Simulation summary

PBE predicts that C54 titanium disilicide (010) (8.3-Å-thick slab) has a work function of 4.51 eV. In experiments on TiSi2 (Fddd), the work function is 3.95 eV.

optB88-vdW predicts that a (001)-cut slab of niobium monohydride (around 8 angstroms thick, outermost hydrogen swapped out for fluorine) has a work function of 5.37 eV.

PBEsol gives tungsten diarsenide (100) (space group #12) (15.8-Å-thick slab) a work function of 4.64 eV.

PBEsol gives a (010) slab of rammelsbergite (nickel diarsenide) (space group #58) (14.4-Å-thick slab) a work function of 4.88 eV.

revTPSS predicts that the (0001) surface of hexagonal WSi2 (space group P6222) (8.8 Å film) (remark: doubtful) has a work function of 4.23 eV. Experiment gives WSi2 (I4/mmm) a work function of 4.7 eV (300 K).

LDA predicts that CoNiSi (100) (space group #62) (9.8-Å-thick slab) has a work function of 4.67 eV.

PBEsol predicts that AuCu2Sn3 (110) (space group #12) (8.2-Å-thick slab) has a work function of 4.45 eV.

PBE predicts that D019 Mg3Cd (10-11) (14.9-Å-thick slab) has a work function of 3.81 eV.

PBEsol predicts that epsilon-cobalt monosilicide (001) (4.4-Å-thick slab) has a work function of 4.70 eV. As measured, CoSi (P213) has a work function of 4.87 eV (polycrystal).

r2SCAN gives CoNi2Si6 (100) (space group #71) (3.8-Å-thick slab) a work function of 4.67 eV.

PBEsol gives HfTiSi2 (010) (space group #11) (7.4-Å-thick slab) a work function of 3.82 eV.

r2SCAN predicts that Ag2Ni3Sn2 (010) (space group #8) (4.0-Å-thick slab) has a work function of 4.42 eV.

LDA gives delta-Ni2Al3 (0001) (9.8-Å-thick slab) a work function of 4.24 eV.

PBE predicts that yttrium nickel borocarbide (100) (space group #139) (7.1-Å-thick slab) has a work function of 4.10 eV.

PBEsol gives LuOs2Si2 (100) (space group #139) (8.2-Å-thick slab) a work function of 4.68 eV.

r2SCAN predicts that the (010) surface of PdNiSi2 (space group Pmmn) (8.2 Å film) has a work function of 4.93 eV.

PBE gives MoFePtNi (110) (space group #99) (5.7-Å-thick slab) a work function of 4.64 eV.

MS2 gives the (111) surface of fluorite-type PtAl2 (space group Fm-3m) (13.6 Å film) a work function of 4.25 eV.

PBE gives ZrTiSi4 (110) (space group #22) (4.2-Å-thick slab) a work function of 3.61 eV.

PBEsol gives indium (001) (space group #225) (11.7-Å-thick slab) a work function of 4.07 eV. As measured, In (tetragonal, In type, I4/mmm) has a work function of 4.08 eV.

LDA predicts that a (100)-cut slab of MgSn (approximately 11 Å thick, indexed in the ordered unit cell, with Ca on the outermost Mg sites) has a work function of 2.95 eV.

PBEsol gives diiron carbide (001) (space group #58) (4.2-Å-thick slab) a work function of 4.69 eV.

r2SCAN+rVV10 predicts that the (100) surface of Ti2CSi (space group Pmn21) (6.0 Å film) has a work function of 3.96 eV.

PBE predicts that the (111) surface of NiSi2 (space group Fm-3m) (15.6 Å film) has a work function of 4.58 eV. Experimentally, NiSi2 (Fm-3m) has a work function of 5.03 eV.

PBEsol predicts that B1 zirconium nitride (001) (20.5-Å-thick slab) has a work function of 2.31 eV. In experiments on ZrN (Fm-3m), the work function is 3.9 eV.

PBEsol predicts that lithium cuprate (010) (space group #71) (3.7-Å-thick slab) has a work function of 2.81 eV.

r2SCAN gives Mn4Cu (10-11) (space group #166) (4.2-Å-thick slab) (remark: doubtful) a work function of 4.59 eV.

rSCAN predicts that the (11-20) surface of PdAu (space group R-3m) (7.0 Å film) has a work function of 4.92 eV.

PBE predicts that a (11-20)-cut slab of SrGaAl (around 11 angstroms thick, outermost aluminum swapped out for indium) has a work function of 3.75 eV.

revPBE gives a (001) film of Si2C3 (about 8 Å thick, with Sn for the outermost Si) a work function of 3.80 eV.

PBE gives NaLiGaH2 (110) (space group #107) (8.5-Å-thick slab) a work function of 2.20 eV.

r2SCAN predicts that the (010) surface of Sb4SeTe5 (space group C2/m) (6.3 Å film) has a work function of 4.98 eV.